Simulation summary

With HSE, we obtain for Cs1 H2 Pd1 Rb1 (#63) an average distance d_avg from Rb to the 5 nearest atoms of 3.121 Å.